[r2SCAN+rVV10 with HSE06 band edges] PbCl₂(001)/MoO₃(100) interface (remark: this method missed its lab check): conduction band offset ΔEc (positive if lower in MoO₃) = 3.17 eV
[r2SCAN+rVV10 with HSE06 band edges] PbBr₂(001)/Bi₂O₂S(021) interface: conduction band offset ΔEc (positive if lower in Bi₂O₂S) = 1.39 eV